Simulation summary

compound & system & theory & remark & result \\
\hline
rock salt ZnO with uncompensated vacancies on 6.25% of the O sites & stress-free, Zn48O45 cell & r2SCAN+rVV10 & an electronic state is unsure & Bader charge of Zn (average) 1.25 e; Bader charge of O (average) -1.33 e \\
gaseous SnMe(OMe)2⁺ & singlet, cation of: dimethoxo(methyl)tin & ωB97X-D3(BJ) & - & Sn(center)–C(ligand) distance 2.086 Å; Sn(center)–O(ligand) distance 1.892 Å; ∠C–Sn–O 121 deg; angle subtended at Sn by two O atoms 118 deg \\
the gas-phase dissociation SnMe2I⁺ → SnMe2 + I⁺ & - & ωB97M-V//ωB97X-D3(BJ) & not checked against measurements & ΔE of dissociation at 0 K 5.26 eV \\
N₂ on the Al-terminated (110) surface of Al₃Ta & - & rev-vdW-DF2 & - & ZPE change on adsorption 0.03 eV; q_ads (Bader) -2.76 e; ΔWF on adsorption, 1.4 nm² per adsorbate 0.08 eV; largest harmonic frequency of the adsorbed species 720 cm^-1 \\